r²SCAN gives AgTiF₅ in Imma, No. 74 a density of 3.45 g/cm³, an E_hull (compound itself excluded from the hull) of 49 meV/atom and a crystal binding energy relative to isolated atoms of 4.62 eV/atom.
PBE predicts that RbIF₆ in P6₃mc, No. 186 has a magnetic moment of 0.00 μB/atom.
r²SCAN predicts that CeReFeB₆ in Imm2, No. 44 has an elastic shear modulus of 179 GPa and a Young's modulus of 437 GPa.
r²SCAN+U+rVV10 predicts that Tl7V2O2Cl9 in Pmmm has a density of 6.69 g/cm³, an E_hull (compound itself excluded from the hull) of 90 meV/atom and a Fermi-level density of states of 0.07 per eV per atom.
r²SCAN gives Ag₂Ta₄O₁₁ in R32, No. 155 a magnetic moment of 0.00 μB/atom.
HSE06 gives AgNbCl₆ in R-3, No. 148 a calculated direct band gap of 2.48 eV.
r²SCAN predicts that CsLaMgTe₂S in Cmcm, No. 63 has a calculated volume deformation potential aV of the bandgap of 2.83 eV, a pressure derivative of the band gap of -158.2 meV per GPa and a calculated volume deformation potential of the minimum direct band gap of 1.40 eV.
r²SCAN gives HfTi₂Cr₃Ge₃ in P2₁/c, No. 14 a formation energy of -0.46 eV/atom.
r²SCAN predicts that D022 TaAl₃ in I4/mmm, No. 139 has an elastic shear modulus of 115 GPa and a Young's modulus of 272 GPa.
r²SCAN+U predicts that Sr₂TiReO₆ in I4/m, No. 87 has a magnetic moment of 0.00 μB/atom.
PBE gives DyIrSb in Pnma, No. 62 a density of 12.30 g/cm³, an E_hull (compound itself excluded from the hull) of -25 meV/atom and a Fermi-level density of states of 0.50 per eV per atom.
r²SCAN predicts that Cs₃Li₃As₂ in P-3m1, No. 164 has a formation energy of -0.52 eV/atom.